crystal; symmetry; method; distance to the next valence band [eV]
KRhO2; R-3m, #166; r2SCAN; 0.75